DFT results

According to r2SCAN+rVV10 on rev-vdW-DF2 geometries, an ordered monolayer of the thiol C4H10S (R-SH → RS* + H*, R = butyl, H* on a surface anion) on pristine (10-10) face of GaN (2.43 molecules per square nanometre, with 2 in the computational cell) (remark: not checked against measurements) has an energy of reaction per attached molecule starting from the unfunctionalised substrate and the gas (negative if downhill) of -3.23 eV. At the BEEF-vdW on rev-vdW-DF2 geometries level, an ordered monolayer of the phosphonic acid C6H2F5O3P (R-PO(OH)2 → RPO3H* + ½ H2, R = pentafluorophenyl) on pristine (110) face of RuAl (3.99 molecules per square nanometre, with 2 in the computational cell) (remark: not checked against measurements; r2SCAN+rVV10's magnetism here may be an artefact) shows an energy of reaction per attached molecule starting from the unfunctionalised substrate and the gas (negative if downhill) of -1.94 eV and a bare-surface work function Φ0 of 4.91 eV. According to optB88-vdW on rev-vdW-DF2 geometries, an ordered monolayer of the phosphonic acid C6H2F5O3P (R-PO(OH)2 → RPO3H* + H*, R = pentafluorophenyl, H* on a surface anion) on bare rutile SnO2(110) (1.86 molecules per nm², 2 per cell) (remark: not checked against measurements; sensitive to the slab's thickness; protons moved, so the layer isn't quite the equation's product) has an energy of reaction per attached molecule starting from the unfunctionalised substrate and the gas (negative if downhill) of -4.27 eV. According to r2SCAN+rVV10 on rev-vdW-DF2 geometries, an ordered monolayer of the alkyne C6H10 (Si-H* + R-C≡CH → Si-CH=CHR*, R = butyl) on hydrogen-terminated silicon (110) surface with a single hydrogen atom on every outermost silicon atom (4.79 molecules per square nanometre, with 2 in the computational cell) (remark: not checked against measurements) has an energy of reaction per attached molecule starting from the unfunctionalised substrate and the gas (negative if downhill) of -2.33 eV. According to rev-vdW-DF2, an ordered monolayer of the carboxylic acid C9H18O2 (R-COOH → RCOO* + ½ H2, R = octyl) on adsorbate-free Rh(111) surface (4.02 molecules per square nanometre, with 1 in the computational cell) (remark: not checked against measurements) has an energy of reaction per attached molecule starting from the unfunctionalised substrate and the gas (negative if downhill) of -1.45 eV, an energy change per unit area on reaction of the gas with the uncoated surface (negative if energy is released) of -5.8 eV/nm² and a bare-surface work function Φ0 of 5.46 eV. At the r2SCAN+rVV10 on rev-vdW-DF2 geometries level, an ordered monolayer of the thiol C10H5F17S (R-SH → RS* + ½ H2, R = 1H,1H,2H,2H-perfluorodecyl) on adsorbate-free Cu(110) surface (3.19 molecules per square nanometre, with 2 in the computational cell) (remark: not checked against measurements; without the metal adatoms that real thiolates bind; a thicker slab binds a little more weakly) shows an energy of reaction per attached molecule starting from the unfunctionalised substrate and the gas (negative if downhill) of -2.59 eV. At the optB88-vdW on rev-vdW-DF2 geometries level, an ordered monolayer of the sulfonic acid C8H18O3S (R-SO3H → RSO3* + ½ H2, R = octyl) on adsorbate-free Al(111) surface (4.84 molecules per square nanometre, with 1 in the computational cell) (remark: not checked against measurements; a thicker slab binds a little more weakly) shows an energy of reaction per attached molecule starting from the unfunctionalised substrate and the gas (negative if downhill) of -3.04 eV. According to BEEF-vdW on rev-vdW-DF2 geometries, an ordered monolayer of the thiol C6HF5S (R-SH → RS* + H*, R = pentafluorophenyl, H* on a surface anion) on bare monoclinic ZrO2(-111) (3.38 molecules per nm², 3 per cell) (remark: not checked against measurements) has an energy of reaction per attached molecule starting from the unfunctionalised substrate and the gas (negative if downhill) of -1.07 eV. At the BEEF-vdW on rev-vdW-DF2 geometries level, an ordered monolayer of the sulfonic acid C10H5F17O3S (R-SO3H → RSO3* + ½ H2, R = 1H,1H,2H,2H-perfluorodecyl) on bare Co(0001) (3.17 molecules per nm², 1 per cell) (remark: not checked against measurements) shows an energy of reaction per attached molecule starting from the unfunctionalised substrate and the gas (negative if downhill) of -1.78 eV and a bare-surface work function Φ0 of 5.14 eV. At the rev-vdW-DF2 level, an ordered monolayer of the carboxylic acid C12H24O3 (R-COOH → RCOO* + ½ H2, R = 11-hydroxyundecyl) on adsorbate-free Au(111) surface (5.49 molecules per square nanometre, with 2 in the computational cell) (remark: not checked against measurements; without the herringbone reconstruction) shows an energy of reaction per attached molecule starting from the unfunctionalised substrate and the gas (negative if downhill) of -0.79 eV, an energy change per unit area on reaction of the gas with the uncoated surface (negative if energy is released) of -4.3 eV/nm² and a bare-surface work function Φ0 of 5.47 eV. At the BEEF-vdW on rev-vdW-DF2 geometries level, an ordered monolayer of the phosphonic acid C6H2F5O3P (R-PO(OH)2 → RPO3H* + ½ H2, R = pentafluorophenyl) on adsorbate-free Ag(111) surface (3.47 molecules per square nanometre, with 2 in the computational cell) (remark: not checked against measurements) shows an energy of reaction per attached molecule starting from the unfunctionalised substrate and the gas (negative if downhill) of -1.07 eV and a bare-surface work function Φ0 of 4.64 eV.